First-principles data

| Formula | Symmetry | Theory | Calculated band gap [eV] |
|---|---|---|---|
| BaPd$_2$O$_3$ (barium palladium oxide) | I4$_1$/amd | r²SCAN | 1.26 |